DFT results

1. single-silanol-terminated (101) surface of α-cristobalite SiO₂ with a hydroxyl density of 4.9 nm⁻², etch step (*O)3TiF + HF(g) + H2O(g) → (*O)2TiF2···*OH + H2O(g) (HF adding across the Ti-O back bond, with H2O as the proton's relay; Ti in place of the reacting Si atom), 1.63 nm² cell: HSE06-D3(BJ)//r2SCAN+rVV10 (remark: r2SCAN+rVV10 missed its lab check on barriers; a better way to the gas may need less; a lower adsorbed state, with the proton already passed, may exist) overall barrier (largest rise from any state to a later one, desorption included) 0.87 eV
2. zinc indium gallium oxide (ZnInGaO₄) (space group R3m), Zn-site B: r2SCAN with HSE06 band edges + a hydrogenic model with r2SCAN's band mass (remark: the host's gap may be too narrow; this method missed its lab check) transition level above valence band (+1/0) 3.00 eV, transition level below conduction band (+1/0) 0.03 eV